Computed values

amorphous oxide with a metal composition of In:Ga:Zn = 2:1:3, In atom (bonded to 5 O; 3.39 Å from the defect) at an O vacancy with one H 2.2 Å away (charge -1; as H on metal; the missing O was bonded to 1 Ga and 2 Zn; the metals nearest to the vacant site are In at 1.6 Å, In at 1.8 Å, Ga at 2.5 Å, Zn at 2.6 Å and Zn at 3.2 Å)
functional: r²SCAN
remark: such values missed their lab check, which had only other elements; a learned potential made the glass; the structure isn't a minimum in HSE06; metals trap two of the electrons, and in HSE06 such forms are almost never as stable as charge +1; includes a lasting rearrangement of the glass
quadrupole coupling C_Q of ¹¹⁵In: 206 MHz
field-gradient asymmetry η: 0.29